DFT results

Cu3BrI2(100) [Imm2], d_slab = 6.3 Å by PW91 -> ionisation energy 4.57 eV
ZnTe, neutral zinc-on-tellurium antisite defect, 32-atom supercell, Te-rich conditions by DFT-LDA (remark: doubtful: it includes the strain energy of another functional's geometry) -> ΔEf 5.12 eV
W6RhPt [P4/mmm], Ga substituting for Pt, 1 in 4 by GGA-PBEsol -> substitutional energy 0.52 eV
HfTi2N3(10-10) [P-3m1], d_slab = 5.3 Å by DFT-LDA (remark: doubtful: the average over energy may be far from the value at the Fermi level itself, and can even change the other way) -> DOS within ~0.2 eV of EF 0.540 states/eV per atom
InCl, film with its surfaces parallel to the (001) planes, approx. thickness 9 Å, Au instead of the outermost In by GGA-PBEsol -> ⟨dNN⟩ 2.417 Å, thickness excluding van der Waals radii 6.121 Å, distance from a substituted site to the nearest host atom in the film 2.378 Å
Ge3H, sheet, with Cl for the outermost H by HSE06 hybrid DFT -> CBM depth below vacuum 5.32 eV
GaAs [P-3m1], zinc on the gallium site, 1/18 substitution by GGA-PBE -> unit cell dimension a 3.763 Å, lattice parameter c 6.441 Å, mean dopant-site bond length (CN = 6) 2.690 Å, per-atom volume change ΔV/V0 -0.372 %
GeSiO4 [C2] by GGA-PBE (remark: doubtful) -> ⟨dNN⟩ 1.696 Å, mean Ge–neighbor distance (4 nearest neighbors) 1.778 Å